Computed values

Within DFT-PBE, the (100) face of MgCu$_{2}$O$_{3}$ in Pmmn (6.1 Å film) is found to have a mean NN distance of 1.902 Å, an extent of the slab's atomic coordinates along the surface normal of 4.151 Å and a smallest interatomic separation of 1.836 Å. Within PBE+D3(BJ), an ultrathin sheet of NiSe in P4/nmm (2 layers) is found to have a mean NN distance of 2.352 Å, a thickness t measured between outermost atomic centres of 8.181 Å and a mean interlayer distance of 5.136 Å.